Simulation summary

CH3CH2CH2CH3 adsorbed on Si-terminated hexagonal MoSi2(10-11) was studied in optB88-vdW//rev-vdW-DF2 (remark: the same calculation in rev-vdW-DF2 missed its lab check on binding energies), where its harmonic-oscillator adsorption free energy at 10 Pa, 200 °C equals 0.59 eV, its harmonic-oscillator adsorption free energy at 10 Pa, 300 °C equals 0.81 eV and its harmonic-oscillator adsorption free energy at 10 Pa, 400 °C equals 1.02 eV.
CH3F adsorbed on Mo(110) was studied in optB88-vdW//rev-vdW-DF2 (remark: the same calculation in rev-vdW-DF2 missed its lab check on binding energies), where its harmonic-oscillator adsorption free energy at 10 Pa, 200 °C equals 0.66 eV, its harmonic-oscillator adsorption free energy at 10 Pa, 300 °C equals 0.86 eV and its harmonic-oscillator adsorption free energy at 10 Pa, 400 °C equals 1.06 eV.
CH₃I/TiSi(210) (Si termination, lattice parameters b < c < a) was studied in RPBE//rev-vdW-DF2 (remark: the same calculation in rev-vdW-DF2 missed its lab check on binding energies), where its harmonic-oscillator adsorption free energy at 10 Pa, 200 °C equals 0.81 eV, its harmonic-oscillator adsorption free energy at 10 Pa, 300 °C equals 1.03 eV and its harmonic-oscillator adsorption free energy at 10 Pa, 400 °C equals 1.25 eV.
Within rev-vdW-DF2, MoO₂ adsorbed on the Si-terminated Mo₃Si(110) surface (remark: this method missed its lab check on binding energies) is found to have a harmonic-oscillator adsorption free energy at 10 Pa, 200 °C of -4.37 eV, a harmonic-oscillator adsorption free energy at 10 Pa, 300 °C of -4.07 eV and a harmonic-oscillator adsorption free energy at 10 Pa, 400 °C of -3.78 eV.
Within rev-vdW-DF2, Co(iPr-amd)2 adsorbed on Co(0001) (iPr-amd: N,N'-diisopropylacetamidinate) (remark: this method missed its lab check on binding energies) is found to have a harmonic-oscillator adsorption free energy at 10 Pa, 200 °C of -1.35 eV, a harmonic-oscillator adsorption free energy at 10 Pa, 300 °C of -0.99 eV and a harmonic-oscillator adsorption free energy at 10 Pa, 400 °C of -0.64 eV.
CH₃CCC(CH₃)O adsorbed on the Al-terminated RuAl(100) surface was studied in r2SCAN+rVV10//rev-vdW-DF2 (remark: the same calculation in rev-vdW-DF2 missed its lab check on binding energies), where its harmonic-oscillator adsorption free energy at 10 Pa, 200 °C equals -1.44 eV, its harmonic-oscillator adsorption free energy at 10 Pa, 300 °C equals -1.13 eV and its harmonic-oscillator adsorption free energy at 10 Pa, 400 °C equals -0.83 eV.
CH₃F adsorbed on (101̄1)-oriented ε-TaN terminated by nitrogen atoms was studied in RPBE//rev-vdW-DF2 (remark: the same calculation in rev-vdW-DF2 missed its lab check on binding energies), where its harmonic-oscillator adsorption free energy at 10 Pa, 200 °C equals 0.82 eV, its harmonic-oscillator adsorption free energy at 10 Pa, 300 °C equals 1.04 eV and its harmonic-oscillator adsorption free energy at 10 Pa, 400 °C equals 1.25 eV.
Al(CH3)Br2 adsorbed on Al-terminated Al3Ta(110) was studied in rev-vdW-DF2 (remark: this method missed its lab check on binding energies), where its harmonic-oscillator adsorption free energy at 10 Pa, 200 °C equals -0.75 eV, its harmonic-oscillator adsorption free energy at 10 Pa, 300 °C equals -0.48 eV and its harmonic-oscillator adsorption free energy at 10 Pa, 400 °C equals -0.22 eV.
Within r2SCAN+rVV10//rev-vdW-DF2, SiF₄ adsorbed on the Si-terminated TaSi₂(101̄2) surface (remark: the same calculation in rev-vdW-DF2 missed its lab check on binding energies) is found to have a harmonic-oscillator adsorption free energy at 10 Pa, 200 °C of 0.81 eV, a harmonic-oscillator adsorption free energy at 10 Pa, 300 °C of 1.01 eV and a harmonic-oscillator adsorption free energy at 10 Pa, 400 °C of 1.22 eV.
cyclo[CH2CH2CH2CH2CH2CH2CH2CH2] adsorbed on Ir(211) was studied in optB88-vdW//rev-vdW-DF2 (remark: the same calculation in rev-vdW-DF2 missed its lab check on binding energies), where its harmonic-oscillator adsorption free energy at 10 Pa, 200 °C equals 0.13 eV, its harmonic-oscillator adsorption free energy at 10 Pa, 300 °C equals 0.39 eV and its harmonic-oscillator adsorption free energy at 10 Pa, 400 °C equals 0.64 eV.
Within r2SCAN+rVV10//rev-vdW-DF2, Ti(N(CH3)2)3Cp adsorbed on N/Ti-terminated TiN(100) (remark: the same calculation in rev-vdW-DF2 missed its lab check on binding energies) is found to have a harmonic-oscillator adsorption free energy at 10 Pa, 200 °C of 0.39 eV, a harmonic-oscillator adsorption free energy at 10 Pa, 300 °C of 0.70 eV and a harmonic-oscillator adsorption free energy at 10 Pa, 400 °C of 1.00 eV.
Within r2SCAN+rVV10//rev-vdW-DF2, AlF₃ adsorbed on the Al/Ir-terminated IrAl(110) surface (remark: the same calculation in rev-vdW-DF2 missed its lab check on binding energies) is found to have a harmonic-oscillator adsorption free energy at 10 Pa, 200 °C of -1.18 eV, a harmonic-oscillator adsorption free energy at 10 Pa, 300 °C of -0.92 eV and a harmonic-oscillator adsorption free energy at 10 Pa, 400 °C of -0.66 eV.
Within r2SCAN+rVV10//rev-vdW-DF2, SiH₂I₂ adsorbed on the Si-terminated CoSi₂(111) surface (remark: the same calculation in rev-vdW-DF2 missed its lab check on binding energies) is found to have a harmonic-oscillator adsorption free energy at 10 Pa, 200 °C of 0.76 eV, a harmonic-oscillator adsorption free energy at 10 Pa, 300 °C of 1.01 eV and a harmonic-oscillator adsorption free energy at 10 Pa, 400 °C of 1.26 eV.
Within r2SCAN+rVV10//rev-vdW-DF2, cyclo[CH2CH2CH2CH2CHCH] adsorbed on Si-terminated C49-TiSi2(021) (axes a < c < b) (remark: the same calculation in rev-vdW-DF2 missed its lab check on binding energies) is found to have a harmonic-oscillator adsorption free energy at 10 Pa, 200 °C of -0.01 eV, a harmonic-oscillator adsorption free energy at 10 Pa, 300 °C of 0.27 eV and a harmonic-oscillator adsorption free energy at 10 Pa, 400 °C of 0.55 eV.
Within RPBE//rev-vdW-DF2, CpH adsorbed on W(110) (remark: the same calculation in rev-vdW-DF2 missed its lab check on binding energies) is found to have a harmonic-oscillator adsorption free energy at 10 Pa, 200 °C of 0.09 eV, a harmonic-oscillator adsorption free energy at 10 Pa, 300 °C of 0.37 eV and a harmonic-oscillator adsorption free energy at 10 Pa, 400 °C of 0.65 eV.
Within rev-vdW-DF2, the HCN adsorbate on Rh(211) (remark: this method missed its lab check on binding energies) is found to have a harmonic-oscillator adsorption free energy at 10 Pa, 200 °C of -0.98 eV, a harmonic-oscillator adsorption free energy at 10 Pa, 300 °C of -0.72 eV and a harmonic-oscillator adsorption free energy at 10 Pa, 400 °C of -0.46 eV.
AlBr3 adsorbed on Al/Sc-terminated Al3Sc(111) was studied in RPBE//rev-vdW-DF2 (remark: the same calculation in rev-vdW-DF2 missed its lab check on binding energies), where its harmonic-oscillator adsorption free energy at 10 Pa, 200 °C equals 0.20 eV, its harmonic-oscillator adsorption free energy at 10 Pa, 300 °C equals 0.45 eV and its harmonic-oscillator adsorption free energy at 10 Pa, 400 °C equals 0.70 eV.
Within optB88-vdW//rev-vdW-DF2, MoF₃* on the Mo/N-terminated β-Mo₂N(001) surface (remark: the same calculation in rev-vdW-DF2 missed its lab check on binding energies) is found to have a harmonic-oscillator adsorption free energy at 10 Pa, 200 °C of -3.25 eV, a harmonic-oscillator adsorption free energy at 10 Pa, 300 °C of -2.95 eV and a harmonic-oscillator adsorption free energy at 10 Pa, 400 °C of -2.66 eV.
SiHCl₃ adsorbed on the Si/Ti-terminated Ti₅Si₃(0001) surface was studied in optB88-vdW//rev-vdW-DF2 (remark: the same calculation in rev-vdW-DF2 missed its lab check on binding energies; the program warned about an electronic state), where its harmonic-oscillator adsorption free energy at 10 Pa, 200 °C equals -1.30 eV, its harmonic-oscillator adsorption free energy at 10 Pa, 300 °C equals -1.04 eV and its harmonic-oscillator adsorption free energy at 10 Pa, 400 °C equals -0.78 eV.
CH₃OH adsorbed on Al-terminated γ-TiAl(110) was studied in rev-vdW-DF2 (remark: this method missed its lab check on binding energies), where its harmonic-oscillator adsorption free energy at 10 Pa, 200 °C equals 0.45 eV, its harmonic-oscillator adsorption free energy at 10 Pa, 300 °C equals 0.68 eV and its harmonic-oscillator adsorption free energy at 10 Pa, 400 °C equals 0.91 eV.
Within optB88-vdW//rev-vdW-DF2, SiF₂ adsorbed on the Si-terminated NbSi₂(101̄2) surface (remark: the same calculation in rev-vdW-DF2 missed its lab check on binding energies) is found to have a harmonic-oscillator adsorption free energy at 10 Pa, 200 °C of -0.51 eV, a harmonic-oscillator adsorption free energy at 10 Pa, 300 °C of -0.26 eV and a harmonic-oscillator adsorption free energy at 10 Pa, 400 °C of -0.02 eV.
atomic Cl adsorbed on Al-terminated θ-CuAl2(001) was studied in RPBE//rev-vdW-DF2 (remark: the same calculation in rev-vdW-DF2 missed its lab check on binding energies), where its harmonic-oscillator adsorption free energy at 10 Pa, 200 °C equals -2.63 eV, its harmonic-oscillator adsorption free energy at 10 Pa, 300 °C equals -2.43 eV and its harmonic-oscillator adsorption free energy at 10 Pa, 400 °C equals -2.24 eV.
NH3 adsorbed on Ru/Si-terminated CsCl-type RuSi(110) was studied in r2SCAN+rVV10//rev-vdW-DF2 (remark: the same calculation in rev-vdW-DF2 missed its lab check on binding energies), where its harmonic-oscillator adsorption free energy at 10 Pa, 200 °C equals 0.03 eV, its harmonic-oscillator adsorption free energy at 10 Pa, 300 °C equals 0.25 eV and its harmonic-oscillator adsorption free energy at 10 Pa, 400 °C equals 0.46 eV.
HMe-amd adsorbed on Al/Rh-terminated RhAl(110) (HMe-amd: N,N'-dimethylacetamidine) was studied in rev-vdW-DF2 (remark: this method missed its lab check on binding energies), where its harmonic-oscillator adsorption free energy at 10 Pa, 200 °C equals 0.18 eV, its harmonic-oscillator adsorption free energy at 10 Pa, 300 °C equals 0.51 eV and its harmonic-oscillator adsorption free energy at 10 Pa, 400 °C equals 0.82 eV.
the C₂H₄ adsorbate on Ru(101̄5) was studied in r2SCAN+rVV10//rev-vdW-DF2 (remark: the same calculation in rev-vdW-DF2 missed its lab check on binding energies), where its harmonic-oscillator adsorption free energy at 10 Pa, 200 °C equals -0.85 eV, its harmonic-oscillator adsorption free energy at 10 Pa, 300 °C equals -0.60 eV and its harmonic-oscillator adsorption free energy at 10 Pa, 400 °C equals -0.36 eV.
Within RPBE//rev-vdW-DF2, the AlH₃ adsorbate on Cu(111) (remark: the same calculation in rev-vdW-DF2 missed its lab check on binding energies; some starts fell apart, so it may be short-lived) is found to have a harmonic-oscillator adsorption free energy at 10 Pa, 200 °C of -0.01 eV, a harmonic-oscillator adsorption free energy at 10 Pa, 300 °C of 0.23 eV and a harmonic-oscillator adsorption free energy at 10 Pa, 400 °C of 0.46 eV.
CH₄ on the Ni/Si-terminated NiSi(010) surface (b < a < c setting) was studied in r2SCAN+rVV10//rev-vdW-DF2 (remark: the same calculation in rev-vdW-DF2 missed its lab check on binding energies), where its harmonic-oscillator adsorption free energy at 10 Pa, 200 °C equals 0.65 eV, its harmonic-oscillator adsorption free energy at 10 Pa, 300 °C equals 0.80 eV and its harmonic-oscillator adsorption free energy at 10 Pa, 400 °C equals 0.95 eV.
Within r2SCAN+rVV10//rev-vdW-DF2, cyclo[C(CH3)CH2CH2CH2CH] adsorbed on Sc/Si-terminated ScSi(010) (axes c < a < b) (remark: the same calculation in rev-vdW-DF2 missed its lab check on binding energies; the program warned about an electronic state) is found to have a harmonic-oscillator adsorption free energy at 10 Pa, 200 °C of 0.34 eV, a harmonic-oscillator adsorption free energy at 10 Pa, 300 °C of 0.60 eV and a harmonic-oscillator adsorption free energy at 10 Pa, 400 °C of 0.85 eV.
Within rev-vdW-DF2, surface-bound Br atom on Al-terminated Al₃Ti(110) (remark: this method missed its lab check on binding energies) is found to have a harmonic-oscillator adsorption free energy at 10 Pa, 200 °C of -2.25 eV, a harmonic-oscillator adsorption free energy at 10 Pa, 300 °C of -2.05 eV and a harmonic-oscillator adsorption free energy at 10 Pa, 400 °C of -1.85 eV.
HCN surface species on an WSi₂(112) slab (tetragonal, Si-terminated) was studied in RPBE//rev-vdW-DF2 (remark: the same calculation in rev-vdW-DF2 missed its lab check on binding energies; the surface itself rearranges), where its harmonic-oscillator adsorption free energy at 10 Pa, 200 °C equals 0.48 eV, its harmonic-oscillator adsorption free energy at 10 Pa, 300 °C equals 0.75 eV and its harmonic-oscillator adsorption free energy at 10 Pa, 400 °C equals 1.02 eV.
ZrCl3 adsorbed on Si-terminated ZrSi2(021) (axes c < a < b) was studied in r2SCAN+rVV10//rev-vdW-DF2 (remark: the same calculation in rev-vdW-DF2 missed its lab check on binding energies), where its harmonic-oscillator adsorption free energy at 10 Pa, 200 °C equals -2.05 eV, its harmonic-oscillator adsorption free energy at 10 Pa, 300 °C equals -1.77 eV and its harmonic-oscillator adsorption free energy at 10 Pa, 400 °C equals -1.49 eV.
NO adsorbed on Al/Co-terminated CoAl(110) was studied in r2SCAN+rVV10//rev-vdW-DF2 (remark: the same calculation in rev-vdW-DF2 missed its lab check on binding energies; the slab's lower magnetic state isn't used), where its harmonic-oscillator adsorption free energy at 10 Pa, 200 °C equals -1.50 eV, its harmonic-oscillator adsorption free energy at 10 Pa, 300 °C equals -1.25 eV and its harmonic-oscillator adsorption free energy at 10 Pa, 400 °C equals -1.01 eV.